{"formula": "rhombohedral AsCdGaS", "sg": "R3m", "case": "+2% biaxial strain in the (0001) plane, other dimensions held", "xc": "DFT (r2SCAN)", "mean distance to the nearest neighbour [Å]": 2.445, "shortest distance from As to its first shell of neighbours [Å]": 2.502, "longest distance from As to its first shell of neighbours [Å]": 2.635}
{"formula": "hexagonal zinc selenide", "case": "+3% uniaxial strain along [1-100], other dimensions held", "xc": "DFT (r2SCAN)", "mean distance to the nearest neighbour [Å]": 2.472, "shortest distance from Se to its first shell of neighbours [Å]": 2.472, "longest distance from Se to its first shell of neighbours [Å]": 2.495}
{"formula": "cubic HfIrMgTl", "sg": "F-43m", "case": "on the lattice of MgHfIrAl", "xc": "DFT (r2SCAN)", "mean distance to the nearest neighbour [Å]": 2.766, "mean distance from the Tl site to its 8 nearest neighbours [Å]": 2.766}
{"formula": "MoSeTe", "sg": "R3m", "case": "+3% biaxial strain in the (0001) plane, other dimensions held", "xc": "rev-vdW-DF2", "mean distance to the nearest neighbour [Å]": 2.632, "shortest distance from Mo to its first shell of neighbours [Å]": 2.576, "longest distance from Mo to its first shell of neighbours [Å]": 2.744}
{"formula": "rhombohedral MoS4Ti", "sg": "R3m", "case": "-2.4% uniaxial strain along [1-100], other dimensions held", "xc": "r2SCAN+D3(BJ)", "mean distance to the nearest neighbour [Å]": 2.393, "shortest distance from Mo to its first shell of neighbours [Å]": 2.394, "longest distance from Mo to its first shell of neighbours [Å]": 2.413}
{"formula": "tetragonal MgNa2Se4Si", "sg": "I-42m", "case": "on the lattice of MgAg2SiSe4", "xc": "hybrid DFT (HSE06)", "mean distance to the nearest neighbour [Å]": 2.406, "mean distance from the Na site to its 4 nearest neighbours [Å]": 2.692}
{"formula": "orthorhombic AgC2N3 (silver dicyanamide)", "sg": "Pnma", "case": "-3% uniaxial strain along [001], other dimensions held", "xc": "DFT (r2SCAN)", "mean distance to the nearest neighbour [Å]": 1.339, "shortest distance from C to its first shell of neighbours [Å]": 1.167, "longest distance from C to its first shell of neighbours [Å]": 1.288}
{"formula": "tetragonal Ga3Mg2SiY6", "sg": "I4mm", "case": "-2.4% biaxial strain in the (001) plane, other dimensions held", "xc": "DFT (r2SCAN)", "mean distance to the nearest neighbour [Å]": 3.049, "shortest distance from Y to its first shell of neighbours [Å]": 3.002, "longest distance from Y to its first shell of neighbours [Å]": 3.546}
{"formula": "orthorhombic CuC2N3 (copper(I) dicyanamide)", "sg": "Cmcm", "case": "+2% biaxial strain in the (010) plane, other dimensions held", "xc": "HSE06+D3", "mean distance to the nearest neighbour [Å]": 1.291, "shortest distance from Cu to its first shell of neighbours [Å]": 1.811, "longest distance from Cu to its first shell of neighbours [Å]": 1.811}